With HSE06, we obtain for matlockite-type barium fluorochloride a Debye temperature (ΘD) of 241 K.
With r2SCANh, we obtain for YCo3B2 in P6/mmm a Debye temperature (ΘD) of 637 K. Experiment gives it a Debye temperature of 573 K (calorimetric, specific heat).